Calculated properties

The reaction [C2H3O2]* + MoF6 → F* + [C2H3O2]MoF5* at a full inhibitor layer of acetic acid (bound by AcOH → C2H3O2* + ½ H2; 5.6 per nm²), less one molecule per cell, on bare TiN(100) (1.78 nm² cell) was studied in r2SCAN+rVV10, where its Bader charge of the reacting Ti atom at the transition state equals 2.08 e, its Bader charge of the reacting O atom at the transition state equals -1.26 e, its Bader charge of the reacting Mo atom at the transition state equals 2.73 e and its Bader charge of the reacting F atom at the transition state equals -0.64 e.